DFT results

crystal, system, theory, remark, C_Q(⁶⁷Zn) [MHz]
low-density a-InGaZnO4 (ρ = 5.24 g/cm³), "Zn atom (bonded to 4 O; to 5 O without the defect; 2.42 Å from the defect) at an O vacancy holding two H (charge 0; as two H on metals; the missing O was bonded to 2 In and 2 Zn; nearest metals Zn at 2.1 Å, In at 2.2 Å, Zn at 2.6 Å, In at 3.2 Å and Ga at 3.4 Å)", LAK on r2SCAN geometries, such values missed their lab check; a learned potential made the glass; includes a lasting rearrangement of the glass, 34.9